First-principles data

| crystal | system | functional | remark | energy per atom to break the cluster up completely into isolated adatoms on the surface [eV] | E_form per atom (vs. bulk metal) [eV] |
|---|---|---|---|---|---|
| Ir_2 on Cl-terminated Si(100)-(2×1), one Cl per dimer atom | lowest form found, including any reaction with the surface | GGA-PBEsol | the same calculation in r2SCAN+rVV10 missed its lab check; an atom lies within the surface; the lowest form lies wholly beneath the top layer; it reacts with the surface, and a lower structure may well be missing | 0.73 | 0.62 |